AlEt3 adsorbed on hydroxylated monoclinic ZrO2(-111), with 4.5 bridging OH per nm², molecular adsorption, coverage 0.75 nm⁻² / r2SCAN+rVV10 (remark: a bond of the surface opens) / minimum C-Zr distance between adsorbate C and surface Zr: 2.88 angstrom / minimum Al-O distance between adsorbate Al and surface O: 1.87 angstrom / largest adsorption-induced change in Al-C bond length: 0.064 angstrom / largest adsorption-induced change in C-H bond length: 0.010 angstrom
TMA/ZrN(100) (clean surface), molecular adsorption, coverage 0.73 nm⁻² / r2SCAN+rVV10 / minimum C-Zr distance between adsorbate C and surface Zr: 2.65 angstrom / minimum Al-N distance between adsorbate Al and surface N: 1.92 angstrom / largest adsorption-induced change in Al-C bond length: 0.086 angstrom / largest adsorption-induced change in C-H bond length: 0.013 angstrom